O at an interstitial site in amorphous Ga-Zn oxide (Ga:Zn = 1:2 at. ratio), net charge -1, O-Zn bond distances: 1.83/1.94/1.97 Å
functional: DFT-r2SCAN
remark: a learned potential made the glass
AIM charge q(O) of that atom: -1.22 e